{"compound": "SrRu2GeP", "space_group": "I4mm", "method": "HSE06", "D(E) averaged from about 0.4 eV below to about 0.4 eV above E_F [states/eV per atom]": 0.330}
{"compound": "UNi2In(110) surface", "space_group": "Fm-3m", "system": "4.5-Å-thick slab", "method": "r2SCAN", "remark": "doubtful", "workfunction [eV]": 2.86}
{"compound": "Sr2SnS3", "space_group": "C2/c", "system": "(100) surface, 12.6 Å film", "method": "HSE06", "calculated min. direct gap [eV]": 1.954}
{"compound": "As5P", "space_group": "Aem2", "method": "PET-MAD-S 1.6+D3(BJ) (machine-learned potential)", "remark": "doubtful: it relaxed to a cell whose proportions differ from the given one's by over 8%", "G_H [GPa]": 13.02, "VRH-averaged elastic modulus E [GPa]": 33.49, "Poisson's ratio (Hill)": 0.286}